Sm3TaO7 (#40) by r2SCAN -> largest coupling of a longitudinal thickness vibration 29.1 %, largest longitudinal piezoelectric strain coefficient 38.6 pC/N, largest longitudinal piezoelectric stress coefficient 4.28 C/m², largest transverse coefficient e31,f of a clamped film 2.37 C/m², largest longitudinal piezoelectric voltage coefficient 81.2 mV m/N, largest harvesting figure e31,f²/ε 17.2 GPa